DFT results

Calculations on YRh2Zn10 in Fmmm with r2SCAN meta-GGA yield an interband contribution to ε_2 at 3 eV of 13 and an interband contribution to ε_2 at 5 eV of 6.5.
With r2SCAN meta-GGA, we obtain for Ti2RuPt in Cmcm, #63 an interband contribution to ε_2 at 0.5 eV of 29, an interband contribution to ε_2 at 0.75 eV of 31, an interband contribution to ε_2 at 1 eV of 36, an interband contribution to ε_2 at 1.25 eV of 42, an interband contribution to ε_2 at 1.5 eV of 36 and an interband contribution to ε_2 at 2 eV of 24.
Calculations on Ni5Cu5Zn2 in C2/m, #12 with r2SCAN meta-GGA yield an interband contribution to ε_2 at 3 eV of 11 and an interband contribution to ε_2 at 5 eV of 8.7.
With r2SCAN meta-GGA, we obtain for Mg4Pt5In in P4/mmm, #123 an interband contribution to ε_2 at 0.5 eV of 64, an interband contribution to ε_2 at 0.75 eV of 25, an interband contribution to ε_2 at 1 eV of 22, an interband contribution to ε_2 at 1.25 eV of 20, an interband contribution to ε_2 at 1.5 eV of 18 and an interband contribution to ε_2 at 2 eV of 14.
With r²SCAN+rVV10, we obtain for ordered RuI2.5Cl0.5 in Amm2, #38 an interband contribution to ε_2 at 0.5 eV of 2.5, an interband contribution to ε_2 at 0.75 eV of 2.6, an interband contribution to ε_2 at 1 eV of 1.4, an interband contribution to ε_2 at 1.25 eV of 2.1, an interband contribution to ε_2 at 1.5 eV of 4.2 and an interband contribution to ε_2 at 2 eV of 5.9.
Calculations on ordered Ta2.5Nb2.5W in C2/m, #12 with r2SCAN meta-GGA yield an interband contribution to ε_2 at 0.5 eV of 122, an interband contribution to ε_2 at 0.75 eV of 50, an interband contribution to ε_2 at 1 eV of 20, an interband contribution to ε_2 at 1.25 eV of 14, an interband contribution to ε_2 at 1.5 eV of 13 and an interband contribution to ε_2 at 2 eV of 16.
With r2SCAN meta-GGA, we obtain for LuZrSb in I4/mmm, #139 an interband contribution to ε_2 at 0.5 eV of 46, an interband contribution to ε_2 at 0.75 eV of 44, an interband contribution to ε_2 at 1 eV of 21, an interband contribution to ε_2 at 1.25 eV of 14, an interband contribution to ε_2 at 1.5 eV of 14 and an interband contribution to ε_2 at 2 eV of 12.
With r2SCAN meta-GGA, we obtain for La4Rh2Zn5 in P2/m, #10 an interband contribution to ε_2 at 3 eV of 10 and an interband contribution to ε_2 at 5 eV of 6.9.
Calculations on Sc4Ir3Pt in R-3m, #166 with r2SCAN meta-GGA yield an interband contribution to ε_2 at 3 eV of 6.4 and an interband contribution to ε_2 at 5 eV of 18.
With r2SCAN meta-GGA, we obtain for Ta6W5Ge in Immm an interband contribution to ε_2 at 3 eV of 19 and an interband contribution to ε_2 at 5 eV of 18.
With r2SCAN meta-GGA, we obtain for 6H-barium ruthenate in P6_3/mmc, #194 an interband contribution to ε_2 at 3 eV of 2.5 and an interband contribution to ε_2 at 5 eV of 3.8.
Calculations on SrPdPt2Ge2 in P-3m1 with r2SCAN meta-GGA yield an interband contribution to ε_2 at 0.5 eV of 56, an interband contribution to ε_2 at 0.75 eV of 21, an interband contribution to ε_2 at 1 eV of 14, an interband contribution to ε_2 at 1.25 eV of 12, an interband contribution to ε_2 at 1.5 eV of 8.7 and an interband contribution to ε_2 at 2 eV of 7.8.
With r2SCAN meta-GGA, we obtain for Sc12Co6Bi in Im-3 an interband contribution to ε_2 at 0.5 eV of 48, an interband contribution to ε_2 at 0.75 eV of 28, an interband contribution to ε_2 at 1 eV of 22, an interband contribution to ε_2 at 1.25 eV of 23, an interband contribution to ε_2 at 1.5 eV of 22 and an interband contribution to ε_2 at 2 eV of 24.
With r2SCAN meta-GGA, we obtain for Y3Cu8In in R3m, #160 an interband contribution to ε_2 at 3 eV of 12 and an interband contribution to ε_2 at 5 eV of 7.6.
With r2SCAN meta-GGA, we obtain for Zr6PdIn in I4/mmm an interband contribution to ε_2 at 3 eV of 12 and an interband contribution to ε_2 at 5 eV of 10.
With r2SCAN meta-GGA, we obtain for Zr2Cu2GeSiAs2 in P-4m2 an interband contribution to ε_2 at 0.5 eV of 38, an interband contribution to ε_2 at 0.75 eV of 34, an interband contribution to ε_2 at 1 eV of 25, an interband contribution to ε_2 at 1.25 eV of 22, an interband contribution to ε_2 at 1.5 eV of 20 and an interband contribution to ε_2 at 2 eV of 19.
With r2SCAN meta-GGA, we obtain for Zr10GeBi6 in P-31m, #162 an interband contribution to ε_2 at 3 eV of 13 and an interband contribution to ε_2 at 5 eV of 13.
Calculations on La5BiS4 in I4/mmm, #139 with r²SCAN+rVV10 yield an interband contribution to ε_2 at 0.5 eV of 34, an interband contribution to ε_2 at 0.75 eV of 10, an interband contribution to ε_2 at 1 eV of 5.6, an interband contribution to ε_2 at 1.25 eV of 3.4, an interband contribution to ε_2 at 1.5 eV of 2.9 and an interband contribution to ε_2 at 2 eV of 3.2.
Calculations on ScPdAs in P6_3mc, #186 with r2SCAN meta-GGA yield an interband contribution to ε_2 at 0.5 eV of 24, an interband contribution to ε_2 at 0.75 eV of 14, an interband contribution to ε_2 at 1 eV of 14, an interband contribution to ε_2 at 1.25 eV of 13, an interband contribution to ε_2 at 1.5 eV of 13 and an interband contribution to ε_2 at 2 eV of 17.
With r2SCAN meta-GGA, we obtain for HfRhAl2 in Cmcm, #63 an interband contribution to ε_2 at 0.5 eV of 35, an interband contribution to ε_2 at 0.75 eV of 29, an interband contribution to ε_2 at 1 eV of 34, an interband contribution to ε_2 at 1.25 eV of 33, an interband contribution to ε_2 at 1.5 eV of 26 and an interband contribution to ε_2 at 2 eV of 19.
With r²SCAN+rVV10, we obtain for SrPdBi in Pnma an interband contribution to ε_2 at 0.5 eV of 26, an interband contribution to ε_2 at 0.75 eV of 24, an interband contribution to ε_2 at 1 eV of 19, an interband contribution to ε_2 at 1.25 eV of 11, an interband contribution to ε_2 at 1.5 eV of 6.8 and an interband contribution to ε_2 at 2 eV of 6.3.
With r2SCAN meta-GGA, we obtain for CrFe7 in Fm-3m, #225 an interband contribution to ε_2 at 0.5 eV of 94, an interband contribution to ε_2 at 0.75 eV of 100, an interband contribution to ε_2 at 1 eV of 79, an interband contribution to ε_2 at 1.25 eV of 33, an interband contribution to ε_2 at 1.5 eV of 24 and an interband contribution to ε_2 at 2 eV of 21.
Calculations on LaSc2Fe in P4/mmm with r2SCAN meta-GGA yield an interband contribution to ε_2 at 3 eV of 9.9 and an interband contribution to ε_2 at 5 eV of 5.6.
Calculations on V4MnFe3 in P4/mmm, #123 with r2SCAN meta-GGA yield an interband contribution to ε_2 at 3 eV of 24 and an interband contribution to ε_2 at 5 eV of 9.9.
With r2SCAN meta-GGA, we obtain for Mg2ZnGa9 in P4/mmm, #123 an interband contribution to ε_2 at 3 eV of 6.7 and an interband contribution to ε_2 at 5 eV of 1.5.
With r2SCAN meta-GGA, we obtain for VRuRhGa in P4mm, #99 an interband contribution to ε_2 at 0.5 eV of 67, an interband contribution to ε_2 at 0.75 eV of 29, an interband contribution to ε_2 at 1 eV of 19, an interband contribution to ε_2 at 1.25 eV of 23, an interband contribution to ε_2 at 1.5 eV of 25 and an interband contribution to ε_2 at 2 eV of 27.
With r2SCAN meta-GGA, we obtain for Sr2Ir12Si7 in P-3, #147 an interband contribution to ε_2 at 3 eV of 15 and an interband contribution to ε_2 at 5 eV of 8.0.
With r2SCAN meta-GGA, we obtain for PaTcSiH2 in Cmcm an interband contribution to ε_2 at 3 eV of 12 and an interband contribution to ε_2 at 5 eV of 9.3.
With r2SCAN meta-GGA, we obtain for Sc2MgGaC in P4/mmm, #123 an interband contribution to ε_2 at 0.5 eV of 22, an interband contribution to ε_2 at 0.75 eV of 26, an interband contribution to ε_2 at 1 eV of 16, an interband contribution to ε_2 at 1.25 eV of 13, an interband contribution to ε_2 at 1.5 eV of 13 and an interband contribution to ε_2 at 2 eV of 13.
With r2SCAN meta-GGA, we obtain for V2W5Mo in Pbam an interband contribution to ε_2 at 0.5 eV of 33, an interband contribution to ε_2 at 0.75 eV of 31, an interband contribution to ε_2 at 1 eV of 35, an interband contribution to ε_2 at 1.25 eV of 35, an interband contribution to ε_2 at 1.5 eV of 32 and an interband contribution to ε_2 at 2 eV of 24.
Calculations on Zr3NiIr2Zn2Al in Amm2, #38 with r2SCAN meta-GGA yield an interband contribution to ε_2 at 3 eV of 15 and an interband contribution to ε_2 at 5 eV of 9.4.
Calculations on Hf2S3 in R-3, #148 with r2SCAN meta-GGA yield an interband contribution to ε_2 at 0.5 eV of 14, an interband contribution to ε_2 at 0.75 eV of 20, an interband contribution to ε_2 at 1 eV of 19, an interband contribution to ε_2 at 1.25 eV of 16, an interband contribution to ε_2 at 1.5 eV of 14 and an interband contribution to ε_2 at 2 eV of 5.8.